According to DFT-PBEsol, cubic Ca6Ge2O (Fm-3m) (lattice parameters set to Ca6Sn2O values) (remark: without LO-TO splitting) has a highest-frequency Γ mode without LO–TO splitting of 313 1/cm.
According to hybrid DFT (HSE06), monoclinic Ta3Ti2 (C2/m) (remark: without LO-TO splitting) has a highest-frequency Γ mode without LO–TO splitting of 228 1/cm.
According to MACE-MPA-0 (machine-learned potential), rhombohedral Sn2Ni3Ag2 (R-3m) (remark: without LO-TO splitting) has a highest-frequency Γ mode without LO–TO splitting of 211 1/cm.
At the DFT-PBEsol level, cubic InPd3 (Pm-3m) (+1% uniaxial deformation along [001]) (remark: without LO-TO splitting) shows a highest-frequency Γ mode without LO–TO splitting of 205 1/cm.